DFT results

Compound; System; Method; Force on the SiF group directed back towards the surface at 52.11 fs [eV/Å]; Force on the SiF group directed back towards the surface at 64.11 fs [eV/Å]; Force on the SiF group directed back towards the surface at 79.04 fs [eV/Å]; Force on the SiF group directed back towards the surface at 93.93 fs [eV/Å]; Force on the SiF group directed back towards the surface at 111.93 fs [eV/Å]
low-cristobalite SiO2(101) with 4.9 single silanol groups per nm², then 0.6 HF per nm² added; recoil ejection of SiF from the surface, kick along the outward normal to the group SiF as a whole, which has 3 Si-O bonds to the surface and whose Si lies 3.13 Å below the highest atom, 1.63 nm² cell at 0 K, one trajectory after a recoil of 27.94 eV; r2SCAN molecular dynamics; 2.77; 2.02; 1.14; 0.86; 0.28